HfZrO4 [Pc], F at the O position adjacent to Ga at the Hf position, polar orthorhombic phase, Hf and Zr in alternate (001) planes, charge -1, spin 1/2, on the O site with 2 Hf and 1 Zr at a mean 2.11 Å, about C1 symmetry, nucleus: Zr with 7 O at 2.01 to 2.30 Å, 3.45 Å from the atom with the most spin; DD-PBE0 on HSE06 geometries (remark: this charge is never the stable one); net spin on the atom (in its Voronoi cell): 0.010 electrons
monoclinic HfO2 [P21/c], S at the O position adjacent to Ti at the Hf position, charge +1, spin 1/2, on the O site with 3 Hf at a mean 2.08 Å, about C1 symmetry, nucleus: Hf with 6 O at 2.07 to 2.19 Å and 1 S at 2.49 Å, 2.49 Å from the atom with the most spin; PBEsol on HSE06 geometries (remark: this charge is never the stable one); net spin on the atom (in its Voronoi cell): 0.003 electrons